{"formula": "In₂Sn₂S₃", "sg": "C2/c, monoclinic", "xc": "r2SCAN+rVV10", "minimum Sn–S interatomic distance [Å]": 2.62, "minimum In–S interatomic distance [Å]": 2.69}